Calculated properties

Within ωB97X-D3(BJ), the initial complex formed between Ru(OH)Cl(CO)3 and H2O in the gas phase before protolytic cleavage to Ru(OH)2(CO)3 and HCl (singlet) is found to have a r(H–Cl) for the bond made in the reaction of 2.57 angstrom and a Mayer bond order for the hydrogen–chlorine bond established in the course of the reaction of 0.04.